First-principles data

We ran rev-vdW-DF2//r2SCAN+rVV10 on MeSO3H adsorbed on amorphous Si2N2O with 1.7 NH2, 3.4 OH and 3.4 NH per nm² (associative (non-dissociative) adsorption at 0.85 nm⁻²) (remark: not checked against measurements; one small patch, and a learned potential made the glass; the surface is metastable, as it has a lower form; at best metastable, as a reacted form is lower in r2SCAN+rVV10) and found that its energy of adsorption, negative when adsorption is favorable is -1.06 eV.

When CH3CHNCH3 adsorbed on Si-terminated MnP-type RhSi(011) (axes b < a < c) is calculated with optB88-vdW//rev-vdW-DF2 (remark: the same calculation in rev-vdW-DF2 missed its lab check), the Ead (negative = bound) is -1.62 eV and the ΔEf (vs. CH₄(g), NH₃(g), H₂(g)) is 1.79 eV.

When SiMe3Cl adsorbed on Si(100)-(2×1), with one H on each dimer atom (coverage 0.85 per nm², intact) is calculated with ωB97M-V//r2SCAN+rVV10 (remark: not checked against measurements), the energy of adsorption, negative when adsorption is favorable is -0.38 eV.

When atomic O adsorbed on amorphous SiO2 with 4.1 OH per nm² (coverage 0.69 per nm²) is calculated with CCSD(T)-corrected RPA+rSE//r2SCAN+rVV10 (remark: not checked against measurements; distant slab atoms move, so it may depend on the cell's size; one small patch, and a learned potential made the glass; the surface is metastable, as it has a lower form; a bond of the surface opens), the energy of adsorption, negative when adsorption is favorable is -1.69 eV.

We ran ωB97M-V//r2SCAN+rVV10 on BCl₃ on aminated m-HfO₂(001) (3.8 bridging NH₂ and 3.8 bridging OH per nm²) (associative (non-dissociative) adsorption at 0.95 nm⁻²) (remark: not checked against measurements; the surface is metastable, as it has a lower form) and found that its energy of adsorption, negative when adsorption is favorable is -1.76 eV.

We ran RPBE-D3//r2SCAN+rVV10 on SiH₂Cl₂ precursor or reactant on an unpassivated α-MoO₃(010) surface (associative (non-dissociative) adsorption at 0.77 nm⁻²) (remark: not checked against measurements; at best metastable, as a reacted form is lower in r2SCAN+rVV10) and found that its energy of adsorption, negative when adsorption is favorable is -0.27 eV.

We ran r2SCAN+rVV10//rev-vdW-DF2 on MoOCl₂ on Mo(111) (remark: the same calculation in rev-vdW-DF2 missed its lab check) and found that its Ead (negative = bound) is -6.89 eV and its ΔE_form (ref. Mo(s), HCl(g), H₂O(g), H₂(g)) is -5.93 eV.

When pyrrole adsorbed on bare Co(0001) (associative (non-dissociative) adsorption at 1.19 nm⁻²) is calculated with rev-vdW-DF2 (remark: the same calculation in r2SCAN+rVV10 missed its lab check), the energy of adsorption, negative when adsorption is favorable is -1.37 eV.

We ran rev-vdW-DF2//r2SCAN+rVV10 on SiH₄ adsorbed at the hydroxylated (001) surface of anatase TiO₂, with a terminal OH density of 4.7 nm⁻² (associative (non-dissociative) adsorption at 0.78 nm⁻²) (remark: not checked against measurements; the real surface's reconstruction is left out) and found that its energy of adsorption, negative when adsorption is favorable is -0.22 eV.

We ran ωB97M-V//r2SCAN+rVV10 on InMe2Cl adsorbed on hydroxylated α-Al2O3(0001), with 15.3 bridging OH per nm² (coverage 0.73 per nm², intact) (remark: not checked against measurements; counts from the monomer, though the vapour can be largely dimers) and found that its energy of adsorption, negative when adsorption is favorable is -1.71 eV.

When 2,2,6,6-tetramethyl-3,5-heptanedione (enol) adsorbed on β-Si3N4(0001) with 6.0 NH2 and 6.0 NH per nm² (coverage 0.67 per nm², intact) is calculated with r2SCAN+rVV10 (remark: not checked against measurements), the energy of adsorption, negative when adsorption is favorable is -0.73 eV.

When AlI on the mixed aluminum/rhodium-terminated RhAl (110) surface is calculated with rev-vdW-DF2 (remark: this method missed its lab check), the Ead (negative = bound) is -3.10 eV and the formation energy relative to Al(s), HI(g) and H₂(g) is -2.61 eV.

We ran RPBE//rev-vdW-DF2 on Al(N(CH3)2)F2 adsorbed on Al-terminated γ-TiAl(110) (remark: the same calculation in rev-vdW-DF2 missed its lab check) and found that its Ead (negative = bound) is -1.61 eV and its formation energy relative to Al(s), CH₄(g), NH₃(g), HF(g) and H₂(g) is -2.01 eV.

When SiI₃N(CH₃)₂ on Si-terminated TiSi(210) (b < c < a setting) is calculated with optB88-vdW//rev-vdW-DF2 (remark: the same calculation in rev-vdW-DF2 missed its lab check), the Ead (negative = bound) is -1.49 eV and the formation energy with respect to gaseous CH₄, NH₃, SiH₄, HI and H₂ is -2.25 eV.

When cyclo[CH(SiI3)CHCHCHCH] adsorbed on Si-terminated hexagonal MoSi2(10-11) is calculated with rev-vdW-DF2 (remark: this method missed its lab check), the Ead (negative = bound) is -1.63 eV and the formation energy relative to HI(g), SiH₄(g), CH₄(g) and H₂(g) is 2.19 eV.

When SiH₄* on F-precovered Ir(111), 13.6 F nm⁻² (supercell area of 1.03 nm²) is calculated with RPBE//rev-vdW-DF2 (remark: the same calculation in rev-vdW-DF2 missed its lab check on clean surfaces; an adsorbed state may be short-lived; it may split as it lands), the Ead (negative = bound) is -0.56 eV.

When a single F atom on GaN(0001) whose outermost Ga atoms carry OH (75%) and H₂O (25%) (coverage of 0.95 × 10¹⁴ cm⁻²) is calculated with HSE06-D3//r2SCAN+rVV10 (remark: not checked against measurements; the slab has an unscreened polarization field; the surface is metastable, as it has a lower form; a bond of the surface opens), the energy of adsorption, negative when adsorption is favorable is -1.50 eV and the E_ads (vs. ½ F₂) is -0.73 eV.

We ran HSE06-D3//r2SCAN+rVV10 on O₃ on fluorinated m-ZrO₂(1̄11), surface F density 18.0 × 10¹⁴ cm⁻² (associative (non-dissociative) adsorption at 0.75 nm⁻²) (remark: not checked against measurements; the surface is metastable, as it has a lower form) and found that its energy of adsorption, negative when adsorption is favorable is -0.32 eV.

We ran RPBE//rev-vdW-DF2 on Co(acac)2 adsorbed on Co/Si-terminated CoSi(100) precovered with 15.4 Si per nm² (1.56 nm² cell, acac: acetylacetonate) (remark: the same calculation in rev-vdW-DF2 missed its lab check on clean surfaces; the surface itself rearranges; the layer is metastable) and found that its Ead (negative = bound) is -0.20 eV and its ΔΔE_ads vs. clean surface (positive = weaker binding) is 0.03 eV.

When hexafluorobutadiene adsorbed on bare Rh(111) (associative (non-dissociative) adsorption at 1.01 nm⁻²) is calculated with r2SCAN+rVV10 (remark: this method missed its lab check), the energy of adsorption, negative when adsorption is favorable is -3.32 eV.

When the SiCl₃N(CH₃)₂ adsorbate on (021)-oriented C49 TiSi₂ terminated by its Si plane (lattice constants a < c < b) is calculated with optB88-vdW//rev-vdW-DF2 (remark: the same calculation in rev-vdW-DF2 missed its lab check), the Ead (negative = bound) is -0.81 eV and the formation energy with respect to gaseous CH₄, NH₃, SiH₄, HCl and H₂ is -2.02 eV.

We ran RPBE//rev-vdW-DF2 on AlH3(N(CH3)3) adsorbed on Al/Ni-terminated NiAl(110) precovered with 22.4 Ni per nm² (supercell area of 0.94 nm²) (remark: the same calculation in rev-vdW-DF2 missed its lab check on clean surfaces; a bond is so stretched that an adsorbate may be little more than its pieces; an adsorbed state may be short-lived; it may split as it lands) and found that its Ead (negative = bound) is -1.99 eV and its ΔΔE_ads vs. clean surface (positive = weaker binding) is -0.93 eV.

When NO surface species on a Mo₅Si₃(110) slab with silicon termination is calculated with rev-vdW-DF2 (remark: this method missed its lab check), the Ead (negative = bound) is -2.83 eV and the ΔEf (vs. NH₃(g), H₂O(g), H₂(g)) is 1.38 eV.

We ran vdW-DF2 on acetic acid adsorbed on Ru(0001), with a full layer of H in fcc hollows (coverage 0.99 per nm², intact) (remark: not checked against measurements) and found that its energy of adsorption, negative when adsorption is favorable is -0.30 eV.

We ran ωB97M-V//r2SCAN+rVV10 on HF adsorbed on Ge(100)-(2×1), with one H on each dimer atom (coverage 0.78 per nm², intact) (remark: not checked against measurements) and found that its energy of adsorption, negative when adsorption is favorable is -0.22 eV.

We ran r2SCAN+rVV10 on HNEtMe adsorbed on bare TiN(100) (associative (non-dissociative) adsorption at 0.86 nm⁻²) (remark: this method missed its lab check) and found that its energy of adsorption, negative when adsorption is favorable is -1.17 eV.

When NH₃ on the bare copper (110) surface (associative (non-dissociative) adsorption at 0.93 nm⁻²) is calculated with RPBE (remark: the same calculation in r2SCAN+rVV10 missed its lab check), the energy of adsorption, negative when adsorption is favorable is -0.49 eV.

When MeOH adsorbed on bare bixbyite Y2O3(111) (associative (non-dissociative) adsorption at 0.52 nm⁻²) is calculated with r2SCAN+rVV10 (remark: at best metastable, as a reacted form is lower in r2SCAN+rVV10), the energy of adsorption, negative when adsorption is favorable is -1.13 eV.

When Mo(CO)₆/m-WO₃(001) (clean surface) (associative (non-dissociative) adsorption at 0.92 nm⁻²) is calculated with RPBE-D3//r2SCAN+rVV10 (remark: not checked against measurements), the energy of adsorption, negative when adsorption is favorable is -0.63 eV.

We ran rev-vdW-DF2//r2SCAN+rVV10 on GaMe3 adsorbed on Si0.5Ge0.5(100)-(2×1), with one H on each dimer atom (associative (non-dissociative) adsorption at 0.82 nm⁻²) (remark: not checked against measurements; one random arrangement of the alloy; at best metastable, as a reacted form is lower in r2SCAN+rVV10) and found that its energy of adsorption, negative when adsorption is favorable is -0.45 eV.

We ran RPA+rSE@PBEsol//r2SCAN+rVV10 on SiCl₄ on an isolated monolayer of WS₂ (associative (non-dissociative) adsorption at 0.72 nm⁻²) (remark: not checked against measurements) and found that its energy of adsorption, negative when adsorption is favorable is -0.38 eV.

When cyclo[C(CH2CH3)(SiCl3)CHCHCHCH] adsorbed on Ni/Si-terminated NiSi(010) (axes b < a < c) is calculated with r2SCAN+rVV10//rev-vdW-DF2 (remark: the same calculation in rev-vdW-DF2 missed its lab check), the Ead (negative = bound) is -2.50 eV and the formation energy relative to CH₄(g), SiH₄(g), HCl(g) and H₂(g) is 2.97 eV.